DFT results

1. FeLa2LiO6 in R-3, uniaxially strained by +1.5% along [0001]: HISS (remark: not the ground state) hole conductivity effective mass (directional harmonic mean) 1.552 m_e, maximum spin magnetic moment on a single atom 2.825 μB